First-principles data

Compound & Symmetry & Functional & Voigt–Reuss–Hill shear modulus [GPa] & VRH Young's modulus [GPa] & Elastic stiffness constant C$_{11}$ [GPa] & Elastic stiffness constant C$_{12}$ [GPa] & Elastic stiffness constant C$_{13}$ [GPa] & Elastic stiffness constant C$_{33}$ [GPa] \\
\hline
CuAlCr$_{2}$Se$_{6}$ & No. 146 & MACE-MPA-0 (machine-learned potential) & 15.77 & 41.62 & 87.15 & 30.11 & 21.44 & 45.89 \\